Calculated properties

We ran r2SCAN meta-GGA on solute Bi atoms in molybdenum monocarbide (MoC) in P-6m2 (rich limits set by the pure elements or spontaneous vacancies, ignoring other compounds) (remark: this method missed its lab check; this route is in doubt) and found that its equilibrium activation energy for diffusion by the Mo vacancy mechanism, relative to its most stable site (Mo-rich limit) is 8.23 eV and its C-rich equilibrium activation enthalpy of diffusion via V_Mo, with its most stable site as the zero of energy is 7.80 eV.

When solute La atoms in molybdenum monophosphide (MoP) in P-6m2 (rich limits set by the pure elements or spontaneous vacancies, ignoring other compounds) is calculated with r2SCAN meta-GGA (remark: this method missed its lab check; this route is in doubt), the equilibrium activation energy for diffusion by the Mo vacancy mechanism, relative to its most stable site (Mo-rich limit) is 5.79 eV and the P-rich equilibrium activation enthalpy of diffusion via V_Mo, with its most stable site as the zero of energy is 4.38 eV.